Calculated properties

compound & functional & remark & result \\
\hline
gas-phase reaction ZnH(SiMe3) → ZnH + SiMe3 & ωB97M-V//PBE0-D3(BJ) & - & ΔH_diss(298 K) of the bond 285.7 kJ mol⁻¹; ΔG_r at 298 K and 1 bar 240 kJ mol⁻¹; ΔG_r at 500 K and 1 bar 208 kJ mol⁻¹; ΔG_r at 700 K and 1 bar 178 kJ mol⁻¹ \\
gas-phase reaction Ge(OSiMe3)4 → Ge(OSiMe3)3 + OSiMe3 & ωB97M(2)//PBE0-D3(BJ) & not checked against measurements & ΔH_diss(298 K) of the bond 475.9 kJ mol⁻¹ \\